{"compound": "rhombohedral TiZnLa2O6(0001) slab", "space_group": "R-3", "method": "r²SCAN", "surface energy per unit area [J/m2]": 1.2}